DFT results

- Ga$_{3}$AlP$_{4}$ (P$\bar{4}$3m, cubic), silicon-for-aluminum substitution, an ordered alloy: r²SCAN with HSE06 band edges + a hydrogenic model with r²SCAN's band mass (remark: this method missed its lab check) (+/0) level relative to the valence band maximum 2.25 eV, (+/0) level's depth below the conduction band minimum 0.04 eV
- wurtzite GaN (P63mc), Fe on Ga's site next to a vacancy of N, in its lowest form at each charge: DD-r²SCAN (remark: not checked against measurements) (0/-) level relative to the valence band maximum 2.82 eV, pressure coefficient of ε(0/-1) − E$_{V}$ -16 meV/GPa, pressure coefficient of the energy separation from the (0/-1) level up to the CBM 53 meV/GPa
- sapphire (Al$_{2}$O$_{3}$), vacancy–fluorine defect pair ($\mathrm{V_{O}}$–$\mathrm{F_{O}}$), net spin 0 μB at charge -1 and 1 μB at charge -2: HISS (remark: the same atoms are lower as another defect; this method missed its lab check) (-/2-) level relative to the valence band maximum 8.69 eV, (-/2-) level's depth below the conduction band minimum 0.76 eV
- zinc-blende ZnS (F$\bar{4}$3m, cubic), germanium-for-zinc substitution, net spin 0 μB at charge +2 and 1 μB at charge +1: DD-r²SCAN (2+/+) level relative to the valence band maximum 1.89 eV, (2+/+) level's depth below the conduction band minimum 2.04 eV